{"formula": "wurtzite BeO", "sg": "P63mc", "case": "interstitial Ti", "xc": "HSE06 hybrid DFT", "remark": "a lower state may be missing; a further charge may be stable; this method missed its lab check", "highest stable defect charge state [e]": 4, "lowest value of q among the stable charge states [e]": -4}
{"formula": "zincblende Si₀.₅Ge₀.₅", "sg": "F4̄3m", "case": "silver on the silicon site, an ordered alloy, net spin 1 μB at charge 0 and 2 μB at charge -1", "xc": "r2SCAN meta-GGA", "remark": "the spin is unsure; this method missed its lab check", "acceptor level (0/−) above Ev [eV]": 0.34, "acceptor level (0/−) below Ec [eV]": 0.43}
{"formula": "SiH₄* → SiH₃* + H* on Ir(211) already carrying 14.6 × 10¹⁴ F adatoms/cm²", "case": "1.09 nm² cell", "xc": "harmonic transition-state theory on optB88-vdW//rev-vdW-DF2", "remark": "the same calculation in rev-vdW-DF2 missed its lab check on clean surfaces' barriers; the layer has a lower arrangement that the search missed; counts from the reactant's rearranged layer; the top may be too high, as its layer is in a higher form than the reactant's; the barrier may be too low, as DFT didn't follow the whole path; any barrier to entering the layer is left out", "log10(sr) at 300 °C, with sr the reactive sticking coefficient without blocking by the layer": -4.6}
{"formula": "Al₂O₃-on-Al₀.₂₅Ga₀.₇₅N heterostructure with (0001) substrate orientation", "case": "added F atom (bonded to 1 Ga at 1.83 Å and 1 Al at 1.96 Å with an angle of 136°; 0.7 Å into the amorphous Al2O3 from the interface at the Ga face (0001) of Al0.25Ga0.75N) at a Ga dangling bond (backed by three N) with added F (charge 0; 0.2 Å into the Al0.25Ga0.75N from the interface at the Ga face (0001) of Al0.25Ga0.75N) in a stack", "xc": "r²SCAN ΔSCF on HSE06 geometries", "remark": "atoms' shifts narrowly missed their lab check; one small model of the interface; the glass has partly ordered", "F 1s BE referenced to the Al₀.₂₅Ga₀.₇₅N VBM (calibrated to a single experimental peak) [eV]": 683.82}
{"formula": "Si(111) capped by a monolayer of F, one on each topmost Si", "case": "etch step (*Si)3SiF + Br(g) → (*Si)2SiBrF + *Si• (Br• breaking the Si-Si back bond), 1.15 nm² cell", "xc": "HSE06-D3(BJ)//r²SCAN+rVV10 with a ωB97M-V cluster correction", "remark": "not checked against measurements; its electronic state is in doubt; without the halogen atom's spin-orbit coupling", "E(product) − E(separated reactants) [eV]": -0.85}
{"formula": "AlN, layered hexagonal, buckling suppressed by constraint, cation-site dopants Mg (16.7%) and Zr (16.7%)", "case": "clamped to the wurtzite phase's (0001) plane at 0% biaxial strain, one quasi-random Al32Mg8Zr8N48 cell", "xc": "r²SCAN+rVV10", "effective coordination of Al atoms": 3.5, "mean interatomic distance from Al to its bonded neighbors [Å]": 1.851, "effective coordination of Mg atoms": 3.9, "mean interatomic distance from Mg to its bonded neighbors [Å]": 2.001, "effective coordination of Zr atoms": 4.2, "mean interatomic distance from Zr to its bonded neighbors [Å]": 2.044}
{"formula": "the gas-phase dissociative ionization e⁻ + CoF(iPr-amd) → CoF⁺ + iPr-amd + 2 e⁻", "case": "iPr-amd: N,N'-diisopropylacetamidinato", "xc": "B2GP-PLYP-D3(BJ)//ωB97X-D3(BJ)", "remark": "not checked against measurements", "thermochemical threshold at 0 K [eV]": 12.88}
{"formula": "pristine (110) surface of rutile SnO₂", "case": "ordered monolayer of the carboxylic acid C12H22O2 (R-COOH → RCOO* + H*, R = undec-10-enyl, H* on a surface anion), 4.66 molecules per nm², 2 per cell", "xc": "rev-vdW-DF2", "remark": "sensitive to the slab's thickness; not every molecule is bonded to the surface; protons moved, so the layer isn't quite the equation's product", "gauche defect count of the molecular tails [per cell]": 0, "average number of bonds to the surface [per molecule]": 1, "average O–Sn bond length (molecule–surface) [Å]": 2.17}